Simulation summary

[DFT-PBE] MgZn4S4Se (R3m): hole effective mass (harmonic mean over directions) = 0.595 mₑ
[DFT-PBE] cuprite (red copper oxide), neutral copper vacancy, simulation box of 24 atoms: average nearest-neighbor outward relaxation at the defect site = -0.113 Å, largest displacement of a host atom = 0.113 Å